| formula | symmetry | functional | remark | result |
|---|---|---|---|---|
| Ba3Rh2Bi4 | C2/m | r2SCAN+rVV10 | - | n(Ba 5p) per atom summed over filled states 6.0; mean energy of the filled barium 5p states measured from the Fermi level -14.00 eV; n(Rh 4d) per atom summed over filled states 8.6; mean energy of the filled rhodium 4d states measured from the Fermi level -2.17 eV; n(Bi 6s) per atom summed over filled states 1.8; mean energy of the filled bismuth 6s states measured from the Fermi level -10.93 eV |
| H6Na2O10STe | #9 | r²SCAN | - | E_form -1.36 eV per atom |
| IrMg2Sr | #63 | r²SCAN | - | E_form -0.32 eV per atom |
| SrPtOsO6 | P312 | r²SCAN | - | electron DOS effective mass 2.7 m_e; conduction band effective density of states Nc at 300 K 1.1e+20 cm^-3; energy separation to the next conduction band of the same spin 2.16 eV; ΔE from CBM to opposite-spin CBM 0.66 eV; mh* 5.9 m_e; density of states effective mass of holes 6.6 m_e |
| CaH6Na4 | #63 | r²SCAN | - | electron DOS effective mass 0.85 m_e; conduction band effective density of states Nc at 300 K 2e+19 cm^-3; energy separation between the two lowest conduction bands 0.00 eV; mh* 2.9 m_e; density of states effective mass of holes 6.6 m_e; valence band effective density of states Nv at 300 K 4.3e+20 cm^-3 |
| Fe3GaV | #63 | r²SCAN | - | orbital-resolved DOS at EF for V 3d (eV⁻¹ per V atom) 0.68; orbital-resolved DOS at EF for Fe 3d (eV⁻¹ per Fe atom) 0.61; orbital-resolved DOS at EF for Ga 4s (eV⁻¹ per Ga atom) 0.021; orbital-resolved DOS at EF for Ga 4p (eV⁻¹ per Ga atom) 0.21 |
| Ge2MnSe4 | #166 | r2SCAN+rVV10 | - | bulk modulus B 42 GPa |
| AlN2SZr4 | #187 | r²SCAN | - | n(S 3p) per atom summed over filled states 4.5; mean energy of the filled sulfur 3p states measured from the Fermi level -5.63 eV |
| Cr2NiRh2 | #12 | r²SCAN | - | average QTAIM charge of Cr 0.79 e; average QTAIM charge of Ni -0.21 e; average QTAIM charge of Rh -0.68 e |
| Si2TaTiY2 | #115 | r²SCAN | metallic, and in good metals electrons carry most of the heat | K/μ 1.72; compressional wave velocity 5.39 km/s; transverse speed of sound 3.09 km/s; mean acoustic wave velocity 3.43 km/s; Debye temperature 373 K; κ_min 0.86 W/m-K |
| BeRu2V | #123 | r²SCAN | - | interband ε2 averaged over 800–2500 nm 26 |
| AsF3 | Pna21 | r2SCAN+rVV10 | - | As–F nearest-neighbor distance 1.75 angstrom |
| Ag2CuIn3La3 | #189 | r²SCAN | - | interband imaginary permittivity ε″ at 3 eV 11; interband imaginary permittivity ε″ at 5 eV 5.7 |
| B2CFe2Y | #139 | r²SCAN | - | orbital-resolved DOS at EF for Y 4d (eV⁻¹ per Y atom) 0.23; orbital-resolved DOS at EF for Fe 3d (eV⁻¹ per Fe atom) 0.71; orbital-resolved DOS at EF for B 2p (eV⁻¹ per B atom) 0.18; orbital-resolved DOS at EF for C 2p (eV⁻¹ per C atom) 0.12 |
| CuF8HgNa2 | #2 | r²SCAN | - | ΔE_hull 36 meV/atom; atomization energy per atom 3.12 eV per atom; theoretical density 4.82 g/cm³; formation energy with SOC -1.998 eV per atom |
| AgO8W2Y | #12 | r²SCAN | - | energy separation between the two highest valence bands 0.07 eV |
| Cs2F6PdTl | #225 | HSE06 | - | calculated band gap 0.72 eV |
| Mg2NNa2O9P3 | #198 | r²SCAN | - | energy separation between the two highest valence bands 0.00 eV |
| caesium antimony bromide | #164 | r2SCAN+rVV10 | - | zz component of the Sb electric-field-gradient tensor in its principal axis system -3.96 ×10²¹ V/m²; electric field gradient asymmetry η at the antimony nucleus 0.00; Sb quadrupolar coupling magnitude 52.1 MHz; frequency of the uppermost Sb NQR line 15.6 MHz |
| Ba2NiRh2 | #71 | r²SCAN | - | ρλ product along the least favorable axis 96.4 ×10⁻¹⁶ Ω m² |
| Al3C3Ta2Y4 | #15 | r²SCAN | - | n(C 2p) per atom summed over filled states 3.3; mean energy of the filled carbon 2p states measured from the Fermi level -2.98 eV |
| Fe2Te2Y7 | #44 | r²SCAN | - | magnetization M 0.00 μB per atom |
| Ga3IrRh2Ti3 | #189 | r²SCAN | - | average QTAIM charge of Ti 1.35 e; average QTAIM charge of Rh -1.05 e; average QTAIM charge of Ir -1.78 e; average QTAIM charge of Ga -0.06 e |
| Cr2P3 | #12 | r²SCAN | - | E_form -0.37 eV per atom |